Calculations on glide on (111) with slip vector 1/6[112̄] in Ge [#227] (glide set, electron-doped to 2×10²⁰ e⁻/cm³) with HSE06 on r²SCAN geometries (remark: not checked against measurements; the cell has little or no gap) yield a γ_us (normal relaxation only) of 1752 mJ/m² and a generalised stacking fault energy at complete slip, with relaxation restricted to the normal direction of 68.7 mJ/m².
With B3LYP-D4/C-PCM, we obtain for the second transition state in the aqueous cleavage of the Si-O bond of Si(OH)3-OH by HF2⁻ (3 further explicit waters, etchant at 1 mol/L, associative path; at this point: 2 H transfers) a Si–O distance to the leaving group of 1.773 Å and a modulus of the imaginary frequency ω_i of 604 cm⁻¹.
With transition-state theory on PBEsol with r²SCAN+rVV10's prefactor, we obtain for a lone Ta ad-atom on Cu(110) (remark: the same calculation in r2SCAN+rVV10 missed its lab check on barriers; the adatom is metastable, as it's lower once it enters or rearranges the surface; the prefactor is assumed, and may be tenfold off; only a scale, as the barrier is under 3 kT) a k_ex per path, adatom ↔ surface atom (T = 25 °C) of 2.7e+11 s⁻¹, a k_ex per path, adatom ↔ surface atom (T = 100 °C) of 4.5e+11 s⁻¹, a k_ex per path, adatom ↔ surface atom (T = 250 °C) of 8e+11 s⁻¹ and a k_ex per path, adatom ↔ surface atom (T = 400 °C) of 1.1e+12 s⁻¹.
Calculations on the reaction HfCp(NMe2)3 → C11H22HfN3* + H* (by C-H scission; HfCp(NMe2)3 = (cyclopentadienyl)tris(dimethylamido)hafnium) on pristine Mo(110) (1.12 nm² supercell, gas pressure 10 Pa) with transition-state theory on rev-vdW-DF2//r²SCAN+rVV10 (remark: this method missed its lab check on sticking probabilities; crowded by its periodic images) yield a log10 of the net turnover frequency in s⁻¹ at 150 °C, neglecting competing reactions of 4.1, a log10 of the net turnover frequency in s⁻¹ at 250 °C, neglecting competing reactions of 4.1, a log10 of the net turnover frequency in s⁻¹ at 350 °C, neglecting competing reactions of 4.0 and a log10 of the net turnover frequency in s⁻¹ at 450 °C, neglecting competing reactions of 4.0.
With HSE06-D3(BJ)//r²SCAN+rVV10, we obtain for tricarbonyl(trimethylenemethane)ruthenium adsorbed on hydroxylated monoclinic ZrO2(-111), with 4.5 bridging OH per nm² (1.33 nm² cell) (remark: not checked against measurements) an adsorption energy of the intact molecule, negative when bound of -0.89 eV.
With HSE06, we obtain for Cl on O's site in amorphous InGaZnO4 (cooled at 3 K/ps) (at an O site originally bonded to Ga at 1.84 Å, In at 2.06 Å, In at 2.12 Å) (remark: a learned potential made the glass; not checked against measurements; one site in one model; the ion has left its site, so it's more like an interstitial near a neutral vacancy; includes a lasting rearrangement of the glass) a (+1/-1) defect level below the bottom of the conduction band of -0.68 eV.
Calculations on gaseous SiCl(SH) (name: chloro(sulfanyl)silicon) with B2GP-PLYP-D3(BJ)//ωB97X-D3(BJ) (remark: not checked against measurements) yield a vertical IP of 9.37 eV, an IP_ad of 8.98 eV, an electron affinity (vertical) of 0.60 eV, an EA_adiab of 0.93 eV and an E(neutral) − E(anion) at the anion's equilibrium geometry of 1.48 eV.
With HSE06 (relaxed in HSE06), we obtain for the F_O defect in a-In-Zn-O (In/Zn = 1/2) (remark: a learned potential made the glass; not checked against measurements; the sites that gave a value needn't be typical) an intersite standard deviation of the energy change on filling the oxygen vacancy (per ½F₂ consumed, vacant site charge 0, filled site charge +1, ε_F at the CBM) of 0.42 eV.
Calculations on a single Ir adatom on bare NiAl(110) (unreacted with the surface) with r²SCAN+rVV10 (remark: this method missed its lab check) yield an adatom adsorption energy vs. free atom, sign chosen so that positive means bound of 5.70 eV.
Calculations on a substitutional Ni atom (NiSi) in diamond cubic Si [#227] (charge +1, spin 1/2, about C3v symmetry, nucleus: Si with 4 Si at 2.35 to 2.36 Å, 5.87 Å from the atom with the most spin, mean of 3 alike) with r²SCAN on HSE06 geometries (remark: sensitive to the k-mesh; the isotropic part lacks core polarization) yield an isotropic part of the ²⁹Si hyperfine tensor of -16.4 MHz and a ²⁹Si dipolar hyperfine coupling T (A∥ = a_iso + 2T) of -4.03 MHz.
With transition-state theory on r²SCAN+rVV10, we obtain for the reaction O-H* + O-InMe2* → (O)2InMe* + CH4 (later ligand exchange; following O-H* + InMe3 → O-InMe2* + CH4; the grafted In is bonded to one O and one OH of the surface) on hydroxylated α-Al₂O₃(0001) with 15.3 bridging OH/nm² (lateral cell area of 1.37 nm²) (remark: this method missed its lab check on barriers) a log10 of k in 1/s for the activated step at a temperature of 100 °C of 2.3, a log10 of k in 1/s for the activated step at a temperature of 200 °C of 4.6, a log10 of k in 1/s for the activated step at a temperature of 300 °C of 6.0 and a log10 of k in 1/s for the activated step at a temperature of 400 °C of 7.0.
Calculations on gaseous InMe3(thf) (name: trimethyl(tetrahydrofuran)indium) with ωB97X-D3(BJ) yield a Hirshfeld charge of the indium atom of 0.49 e, a Hirshfeld charge per methyl ligand of -0.23 e and a Hirshfeld charge on the tetrahydrofuran ligand of 0.21 e.
Calculations on Al-for-W substitution at the (114)[11̄0] symmetric tilt grain boundary in WSi₂ with the C11b structure (substitutional at a W site 2.5 Å from the GB plane, one solute per 0.82 nm²) with r2SCAN (remark: not checked against measurements) yield an energy of the segregated solute minus that of the solute on a substitutional site in bulk WSi₂ of -1.32 eV.
With PBE0-D3(BJ)//ωB97X-D3(BJ), we obtain for gaseous CoCl(tmeda) (name: chloro(tetramethylethylenediamine)cobalt) (remark: not checked against measurements) a vertical IP of 5.52 eV and an IP_ad of 5.35 eV.
Calculations on a lone Cl ad-atom on Ag(111) with PBEsol (remark: the same calculation in r2SCAN+rVV10 missed its lab check on barriers) yield a lowest hopping diffusion barrier of 0.081 eV.
With rev-vdW-DF2//r²SCAN+rVV10, we obtain for the reaction InCl3* → In vacancy + InCl3(g) at a top In atom (originally bonded to 6 F) on InF₃(011̄2) (A = 1.17 nm² per surface cell) (remark: not checked against measurements; a state may be metastable) an E_des of the etch product of 2.87 eV.